First-principles data

NbSn2S3Se3 [P3m1] | GGA-PBE (remark: doubtful: it includes the strain energy of another functional's geometry) | heat of formation -0.45 eV per atom
GeHf₂O₈Zr [Cm] | r²SCAN | heat of formation -3.26 eV per atom
ordered Sc₀.₈In₀.₂N [C2/m] | GGA-PBEsol | heat of formation -1.63 eV per atom
Cu₄Ga₄NiPt [P4mm] | PW91 | heat of formation -0.11 eV per atom
Au₄C₃ [R3̄m] | PBE+D3(BJ) | heat of formation 1.65 eV per atom
Cs2AuBr4 [I4/mmm] | SevenNet-l3i5 (machine-learned potential) | heat of formation -1.20 eV per atom
Sb6TeSe5 [P3m1] | GGA-PBEsol (remark: doubtful: it includes the strain energy of another functional's geometry) | heat of formation -0.20 eV per atom
chalcopyrite zinc tin phosphide [I4̄2d] | MACE-MPA-0 (machine-learned potential) | heat of formation -0.21 eV per atom; vs experimental value: formation enthalpy -86.6 kJ/mol
Zr3VCN3 [Amm2] | MACE-MPA-0 (machine-learned potential) | heat of formation -1.34 eV per atom
Mn₆ScSn₆ [P6/mmm] | SevenNet-0 (machine-learned potential) | heat of formation -0.15 eV per atom
ordered Hf₀.₅Zr₀.₅O₂ [I4₁/a] | DFT-LDA (remark: doubtful: it includes the strain energy of another functional's geometry) | heat of formation -3.92 eV per atom
FeCoPtNi [P2/m] | GGA-PBEsol | heat of formation -0.06 eV per atom
InGa3Al2N6 [Cm] | r²SCAN | heat of formation -0.88 eV per atom
ScTaGa2 [Pmn21] | GGA-PBE (remark: doubtful: it includes the strain energy of another functional's geometry) | heat of formation -0.35 eV per atom
zinc sulfide (ZnS) [P3m1] | GGA-PBE | heat of formation -0.80 eV per atom; vs experimental value: ZnS (sphalerite, F-43m): formation enthalpy -205.98 kJ/mol (298.15 K)
CaLa₂Sc [P3̄m1] | GGA-PBE | heat of formation 0.09 eV per atom
Cd₃Ni [Pm3̄m] | PET-OMat-S (machine-learned potential) | heat of formation 0.07 eV per atom
SSeW [P3m1] | GGA-PBE (remark: doubtful: it includes the strain energy of another functional's geometry) | heat of formation -0.68 eV per atom
O₉TeW₂ [Cmmm] | GGA-PBE (remark: doubtful: it includes the strain energy of another functional's geometry) | heat of formation -1.64 eV per atom
PbGeP2 [P3m1] | r²SCAN (remark: doubtful: it includes the strain energy of another functional's geometry) | heat of formation 0.05 eV per atom
Ge₄SiTa₃ [P4̄3m] | PET-OMat-S (machine-learned potential) | heat of formation 0.86 eV per atom
C₃GeTi₄ [P4̄3m] | GGA-PBE (remark: doubtful: it includes the strain energy of another functional's geometry) | heat of formation 0.02 eV per atom
RuFe2Ni [P4/mmm] | SevenNet-0 (machine-learned potential) | heat of formation 0.04 eV per atom
ordered AlSb₀.₇₅P₀.₂₅ [Amm2], Imm2-ordered | GGA-PBEsol | heat of formation -0.17 eV per atom